First-principles data

When an M-phase (P21/c) Hf₀.₅Zr₀.₅O₂ (111) film with 3 layers of metal ions and vacuum on both sides (Hf and Zr in alternate planes, with 4 × (O replaced by 2 F) on each face per 49 Å² cell) is calculated with r2SCAN+rVV10 (remark: not checked against measurements), the mean bond length in cation layer 1 (counted from the surface, mean of both faces) is 2.093 Å and the mean bond length in cation layer 2 (counted from the surface, mean of both faces) is 2.135 Å.

We ran r2SCAN+rVV10 on an M-phase (P21/c) HfO₂ (1̄11) film with 5 layers of metal ions and vacuum on both sides (with 4 × (O added as a peroxide) on each face per 44 Å² cell) (remark: not checked against measurements) and found that its mean bond length in cation layer 1 (counted from the surface, mean of both faces) is 2.134 Å, its mean bond length in cation layer 2 (counted from the surface, mean of both faces) is 2.126 Å and its mean bond length in cation layer 3 (counted from the surface, mean of both faces) is 2.127 Å.

We ran r2SCAN+rVV10 on an M-phase (P21/c) ZrO₂ (001) film with 2 layers of metal ions and vacuum on both sides (with 2 × (O replaced by 2 F) on each face per 27 Å² cell) (remark: not checked against measurements) and found that its mean bond length in cation layer 1 (counted from the surface, mean of both faces) is 2.096 Å.